Simulation summary

C16H16FN3O4 in P-1 by r2SCAN+rVV10 -> formation energy relative to the convex hull 256 meV per atom, cohesive energy E_c 4.95 eV/atom, ρ 1.55 g cm⁻³
rhombohedral Mg2Rh3Sb2 (magnesium rhodium antimonide) in R3m by r2SCAN meta-GGA -> formation enthalpy -0.64 eV/atom
orthorhombic Ba2NiCoN2 (barium nickel cobalt nitride) in Pmmm by r2SCAN meta-GGA -> largest spin magnetic moment in an atom-centered sphere 1.43 μ_B
orthorhombic CsNiGaF6 (cesium nickel gallium fluoride) in Imma by r2SCAN+U shifted to the HSE06 gap -> refractive index extrapolated to infinite wavelength 1.50, ε_∞ 2.24, index of refraction n for 589 nm light 1.51, optical anisotropy Δn in the long-wavelength limit 0.009, optical anisotropy Δn (589 nm) 0.010, ν_d 81
orthorhombic intermetallic Ta2NbRu3 in Pmma by r2SCAN meta-GGA -> elastic modulus c11 389 GPa, elastic modulus c12 164 GPa, elastic modulus c13 226 GPa, elastic modulus c22 431 GPa, elastic modulus c23 191 GPa, elastic modulus c33 381 GPa
orthorhombic K5TcO4Cl2 in Amm2 by r2SCAN meta-GGA -> V_zz(Tc) -5.13 ×10²¹ V/m², EFG asymmetry parameter η at the Tc site 0.49, magnitude of C_Q(Tc) 16.0 MHz, maximum technetium nuclear quadrupole resonance (NQR) frequency 2.61 MHz, V_zz(Cl) -3.02 ×10²¹ V/m², EFG asymmetry parameter η at the Cl site 0.51
Rb4CeDy3S8 in R-3m by r2SCAN+rVV10 -> conduction-band effective mass 0.64 m0
RaYbF5 in C2/c by r2SCAN meta-GGA -> site-projected magnetic moment of Yb 0.97 μ_B